{"formula": "(211) twin boundary of C11b MoSi2 with an interstitial B atom", "case": "one solute per 0.85 nm² of boundary area", "xc": "RPBE", "remark": "not checked against measurements", "E_seg,min (bulk interstitial reference in MoSi2, negative = bound) [eV]": -1.15}
{"formula": "GaF3(01-12) at its fivefold site", "case": "ligand transfer F* + SOCl2 → Cl* + SOFCl, which hands Cl to a top Ga atom (originally bonded to 5 F), 2.01 nm² cell", "xc": "transition-state theory on r2SCAN+rVV10", "remark": "this method missed its lab check on barriers; the barrier may be largely the molecule's release from another site; the products lie above the transition state", "log10 of the rate per vacant site in s⁻¹ for barrier crossing from the gas phase, 1 Torr and 350 °C": 3.5, "log10 of the rate constant (s⁻¹) from the adsorbed state at 150 °C": 1.7, "log10 of the rate constant (s⁻¹) from the adsorbed state at 250 °C": 3.8, "log10 of the rate constant (s⁻¹) from the adsorbed state at 350 °C": 5.2}
{"formula": "wurtzite GaN", "sg": "P63mc, No. 186", "case": "defect pair of Ga-site In and Ga-site Li, charge 0, spin 1, about C1 symmetry, nucleus: N with 3 Ga at 1.94 to 1.96 Å and 1 Li at 2.26 Å, with the most spin", "xc": "r2SCAN on HSE06 geometries", "¹⁴N NQCC [MHz]": 3.10, "Voronoi atomic spin population ρ [electrons]": 0.631}
{"formula": "the reactant complex of the gas-phase protolysis BCl3 + CH3SH → BCl2SCH3 + HCl", "case": "singlet", "xc": "ωB97X-D3(BJ)", "hydrogen–chlorine distance for the bond that the reaction forms [Å]": 3.04, "MBO(H–Cl) for the bond formed during the reaction": 0.00}